Calculated properties

Formula	Symmetry	Theory	Result
AsBrW	P-6m2	rev-vdW-DF2	lattice constant a 3.148 Å; lattice constant c 13.88 Å; density 9.447 g/cm³; mean distance to the nearest neighbour 2.640 Å; shortest distance from W to its first shell of neighbours 2.611 Å; longest distance from W to its first shell of neighbours 2.669 Å
Co5NbRuTa	Pmm2	LAK	volume 13 Å³/atom